compound; symmetry; system; method; remark; result
amorphous InGaZnO4 with 6.9 OH per nm²; -; "band of the bend of OH bonded to Ga and In (the lower in wavenumber of 2 such; one mode per cell) at the reacting site after the step O-H* + Si(OEt)4 → O-Si(OEt)3* + EtOH, 1.2 nm² cell"; r2SCAN+rVV10; "such values missed their lab check in r2SCAN+rVV10; one small patch, and a learned potential made the glass; the product may have lower forms; less sure, as it couples to atoms that were held"; "harmonic wavenumber 442 cm-1; harmonic wavenumber with D in place of H 344 cm-1"
amorphous SiO2 with 4.1 OH/nm²; -; "gain peak (mostly the O-C stretch of CH3 bonded to O; the lower in wavenumber of 2 such) in the infrared difference spectrum (after less before, reacting groups only, field normal to the surface, 20 cm-1 line width) of the step O-H* + O-Hf(OMe)3* → (O)2Hf(OMe)2* + MeOH (earlier: Hf(OMe)4 monomer binds at O-H and loses OMe as MeOH), supercell cross-section 1.5 nm²"; r2SCAN+rVV10; "such values missed their lab check in r2SCAN+rVV10; one small patch, and a learned potential made the glass; the product may have lower forms"; harmonic wavenumber 1095 cm-1
(0001) surface of β-Si3N4 bearing 6.0 NH2 and 6.0 NH per square nanometer; -; "band of the rock of CH3 bonded to C (mixed with the rock of CH2 bonded to C and Ru; the lower in wavenumber of 2 such; 2 modes per cell) at the reacting site after the step Ru(dmbd)(CO)3 → Ru(dmbd)(CO)2* + CO (dmbd = 2,3-dimethylbutadiene), supercell cross-section 1.5 nm²"; r2SCAN+rVV10; "such values missed their lab check in r2SCAN+rVV10; the product may have lower forms"; "harmonic wavenumber (intensity-weighted mean) 999 cm-1; harmonic wavenumber with D in place of H 789 cm-1"
hydroxylated (-111)-oriented monoclinic HfO2 surface with 2.3 × 10¹⁴ terminal and 2.3 × 10¹⁴ bridging OH per cm²; -; band of the symmetric C-H stretch of CH2 bonded to C and Ga (one mode per cell) at the reacting site after the step O-H* + GaEt3 → O-GaEt2* + C2H6, supercell cross-section 1.3 nm²; rev-vdW-DF2; "such values missed their lab check in r2SCAN+rVV10; the product may have lower forms"; harmonic wavenumber 2925 cm-1
zinc-blende AlAs; F-43m; complex formed by a Si dopant on an Al site and a Si dopant on an Al site (SiAl–SiAl), charge 0, Cs symmetry, local vibrational mode: the highest of 6 found about its light atoms; r2SCAN meta-GGA; "the defect has a further local mode, which wasn't calculated; may lie within the host's longitudinal optical band"; "harmonic wavenumber 408 cm-1; harmonic wavenumber (64-site cell, one k-point) 411 cm-1"
Ru(0001), with a quarter layer of O in hcp hollows (2×2); -; "gain peak (mostly the symmetric C-H stretch of CH3 bonded to N; the lower in wavenumber of 2 such) in the infrared difference spectrum (after less before, reacting groups only, field normal to the surface, 20 cm-1 line width) of the step Hf(NMe2)4 → Hf(NMe2)3* + NMe2*, 1.0 nm² cell"; r2SCAN+rVV10; "such values missed their lab check in r2SCAN+rVV10; the product may have lower forms"; harmonic wavenumber 2927 cm-1
otherwise hydrogen-terminated Si(111) surface; -; "band of the rock of SiH2 bonded to Cl and Si (mixed with the motion of the slab's own bonds; one mode per cell) at the reacting site after the step SiH2Cl2(g) → SiH2Cl* + Cl* (at two neighbouring top atoms (bare Si and bare Si)), supercell cross-section 1.2 nm²"; DFT (PBEsol); the product may have lower forms; harmonic wavenumber 456 cm-1